formula & space group & method & shear modulus [GPa] & Young's modulus [GPa] \\
\hline
VW$_{3}$ & Fm$\bar{3}$m, no. 225 & DFT (PBEsol) & 129 & 339 \\